Calculated properties

Formula; Symmetry; Case; observed; Method; Remark; Surface energy γ [J m⁻²]
trigonal VAlC2(11-20) surface; P3m1; 6.8 Å thin film; -; rev-vdW-DF2; doubtful: it includes the strain energy of another functional's geometry; 2.2
trigonal MoTiN2(10-10) surface; P-3m1; 5.0 Å thin film; -; SevenNet-l3i5 (machine-learned potential); -; 1.1
tetragonal ZrHf2CN2(110) surface; I4mm; 4.5 Å thin film; -; PET-OMat-S (machine-learned potential); -; 1.4
hexagonal CuCo(11-20) surface; P-6m2; 4.9 Å thin film; -; GGA-PBEsol; -; 2.3
CoNiGeSi; Pmn21; (010) surface, 16.0 Å film; -; GGA-PBEsol; doubtful: it includes the strain energy of another functional's geometry; 2.4
lautite (CuAsS); Pnma; (100) surface, 5.7 Å film; -; GGA-PBE; -; 0.3
alpha-quartz beryllium fluoride(0001) surface; P3121; 7.0 Å thin film; -; PET-OMat-S (machine-learned potential); -; 0.8
epsilon-Fe3Ge(0001) surface; -; 6.2 Å thin film; -; GGA-PBEsol; -; 1.9
theta-aluminum oxide(110) surface; -; 8.6 Å thin film; Al2O3 (phase not stated): mean surface energy = 0.905 J/m² (polycrystal); GGA-PBE; -; 1.8
orthorhombic VNbP2(010) surface; Imm2; 9.9 Å thin film; -; PET-MAD-S 1.6 (machine-learned potential); -; 2.8
CsCl-type ruthenium aluminide(110) surface; -; 8.5 Å thin film; -; PET-MAD-S 1.6 (machine-learned potential); -; 2.4
W2Mo; I4/mmm; (001) surface, 9.4 Å film; -; GGA-PBEsol; -; 4.3